Computed values

When P63/mmc Cr2AlC(0001) on P63/mmc WS2(0001) is calculated with r2SCAN+rVV10 (remark: this method failed a lab check: work of separation), the work of separation is 1.81 J/m².
We ran r2SCAN+rVV10 on a film of Ti2AlC(0001) on WC(10-11), lattice match 2 and found that its work of separation is 4.85 J/m², its shortest distance across is 2.30 Å and its contact potential is 0.499 eV.
We ran r2SCAN+rVV10 on a film of LiCoO2(0001) on HoN(100) and found that its work of separation is 1.36 J/m², its shortest distance across is 1.88 Å and its interface dipole is -1.57 eV.
When a film of Na(110) on SrPd5(10-10) is calculated with r2SCAN+rVV10, the work of separation is 2.22 J/m², the shortest distance across is 2.77 Å and the contact potential is -2.40 eV.
We ran r2SCAN+rVV10 on a film of WSi2(001) on WC(10-10) and found that its work of separation is 3.60 J/m², its shortest distance across is 1.83 Å and its contact potential is -0.832 eV.
When P-6m2 NbN(10-10) on I4/mmm WSi2(001) is calculated with r2SCAN+rVV10, the work of separation is 2.21 J/m², the shortest distance across is 1.85 Å and the contact potential is 1.02 eV.
When Fm-3m Ag(110) on Pnma CaZrO3(010), fit 4 is calculated with r2SCAN+rVV10 (remark: this method failed a lab check: work of separation), the work of separation is 0.941 J/m².
When a film of NaH(100) on BaSnO3(100) is calculated with r2SCAN+rVV10, the work of separation is 1.41 J/m², the shortest distance across is 1.79 Å and the interface dipole is -0.155 eV.